Task: estimate the AK13 result for BaNiO2 in Cmcm (ε_biax = +0.8% in the (100) plane).
Answer: calculated band-gap energy 0.95 eV

Task: estimate the SCAN0 result for disodium cyanamide in C2/m (+2% biaxial strain parallel to (001), zero out-of-plane strain).
Answer: calculated band-gap energy 4.97 eV

Q: What does HSE06 hybrid DFT give for Cs2PbF2Br4 in I4/mmm?
A: The calculated band-gap energy is 2.30 eV.

Task: estimate the HSE06 hybrid DFT result for Rb2I3BrF2 in Cmcm (Amm2 order with 50% unlike pairs).
Answer: calculated band-gap energy 2.32 eV